Computed values

Ba4Al2Hf2O11 (P63/mmc) was studied in NEVPT2, where its Cr³⁺ ⁴T2 band energy equals 1.84 eV and its position of the Cr³⁺ ⁴T_1(⁴F) absorption band equals 2.80 eV.